Compound; Space group; System; Functional; Remark; Result; experimental value
Ga4NP3; P3m1, #156; -1% uniaxial strain parallel to [1-100]; DFT (PBEsol); -; "reflectance at 589 nm 30.80 %; n at 589 nm 3.480; Im(ñ) at 589 nm 0.217; n at 193 nm 1.549; Im(ñ) at 193 nm 2.794"; -
Al5NiWTi; P2, #3; -; DFT (PBEsol); -; "reflectance at 589 nm 46.86 %; n at 589 nm 3.409; Im(ñ) at 589 nm 2.494; n at 193 nm 1.565; Im(ñ) at 193 nm 2.880"; -
Ta2ReS2Se4; P3m1; -; MS0; -; "reflectance at 589 nm 26.35 %; n at 589 nm 2.953; Im(ñ) at 589 nm 0.641; n at 193 nm 2.094; Im(ñ) at 193 nm 2.055"; -
WV2HfO10; P4, #75; at 10 GPa; DFT (PBEsol); doubtful: two programs disagree under PBEsol; "reflectance at 589 nm 24.60 %; Im(ñ) at 193 nm 1.670"; -
TlFeO3; R-3, #148; shear strain of +2.25% between the [1-100] and [11-20] directions; r2SCAN meta-GGA; -; "reflectance at 589 nm 40.30 %; n at 589 nm 3.038; Im(ñ) at 589 nm 2.013; n at 193 nm 1.367"; -
Ag2AuTe2; C2/m, #12; biaxial ε_∥ = -2.4%, (010) plane; DFT (PBEsol); -; "reflectance at 589 nm 57.64 %; n at 589 nm 2.699; Im(ñ) at 589 nm 3.436; n at 193 nm 1.185; Im(ñ) at 193 nm 1.820"; -
Pt3NiSi8; Pm-3m, #221; +2.4% biaxial strain parallel to (110), zero out-of-plane strain; DFT (PBEsol); -; "reflectance at 589 nm 45.08 %; Im(ñ) at 193 nm 2.498"; -
PdIn; Pm-3m; -; SCAN; -; "reflectance at 589 nm 43.10 %; n at 589 nm 1.608; Im(ñ) at 589 nm 2.122; n at 193 nm 1.823; Im(ñ) at 193 nm 2.175"; -
FeMo2B2; P4/mbm, #127; -; r2SCAN meta-GGA; -; "reflectance at 589 nm 56.95 %; n at 589 nm 3.352; n at 193 nm 2.003"; -
AlB5N5As; P-6m2, #187; -; HLE17; -; "reflectance at 589 nm 15.94 %; n at 589 nm 2.181; Im(ñ) at 589 nm 0.509; n at 193 nm 1.625; Im(ñ) at 193 nm 0.504"; -
6H-SiC; P63mc, #186; shear strain of +0.75% between the [1-100] and [11-20] directions; HSE06+BSE; -; "reflectance at 589 nm 20.96 %; n at 589 nm 2.688"; unstrained SiC (6H, P63mc): refractive index 2.7
WMoNb2Se8; Pm, #6; biaxial ε_∥ = +2%, (001) plane; rev-vdW-DF2; -; "reflectance at 589 nm 41.27 %; n at 589 nm 4.405; Im(ñ) at 589 nm 0.886; n at 193 nm 1.344; Im(ñ) at 193 nm 2.140"; -
CuPd2Pt3; P-3m1, #164; at 9 GPa; r2SCAN meta-GGA; -; "reflectance at 589 nm 73.75 %; n at 589 nm 1.976; Im(ñ) at 589 nm 4.610; n at 193 nm 1.270; Im(ñ) at 193 nm 1.486"; -
Cs3CrO8; I-42m; -; TM; -; "reflectance at 589 nm 12.75 %; n at 589 nm 2.111; Im(ñ) at 589 nm 0.005; n at 193 nm 1.739; Im(ñ) at 193 nm 0.461"; -
In2CuNaSe4; Ama2, #40; -; DFT (PBEsol); -; "reflectance at 589 nm 25.55 %; n at 589 nm 2.933; Im(ñ) at 589 nm 0.537; n at 193 nm 1.918; Im(ñ) at 193 nm 1.935"; -
RuTa; P4/mmm, #123; biaxial ε_∥ = -0.5%, (100) plane; r2SCAN meta-GGA; -; "reflectance at 589 nm 49.07 %; n at 589 nm 3.916; Im(ñ) at 589 nm 2.567; n at 193 nm 1.544; Im(ñ) at 193 nm 3.355"; -